First-principles data

SrPt5 (space group P6/mmm) by GGA-PBEsol -> frequency of the lowest Γ-point optical mode (negative values denote imaginary frequencies) 63.22 cm⁻¹
PdCo8 (space group I4/mmm), biaxially strained by +1% in the (001) plane by GGA-PBEsol -> computed electronic band gap 0.00 eV